4H-SiC, doped with 10^19.6 cm⁻³ Al, grown at 1700 °C with anion share 0.8; VASP (PBEsol with hybrid band edges); log10 hole carrier concentration (cm-3): 17.08; acceptor transition level relative to the VBM: 0.354 eV; decimal logarithm of the solubility in atoms per cubic centimetre: 19.60; supersaturation of the dopant: -0.00187 eV
Tl2AlSe2Br (I-4m2); r2SCAN+rVV10; crystal density: 6.83 g/cc; energy above the convex hull of competing phases: 36 meV per atom; cohesive energy: 3.42 eV/atom